* ordered AgIn0.5Ga0.5Te2 (I-42m, #121), neutral antisite gallium on the silver sublattice (Ga_Ag), 32-atom host supercell, chemical potentials taken from the elemental phases: r²SCAN defect formation enthalpy ΔHf 1.04 eV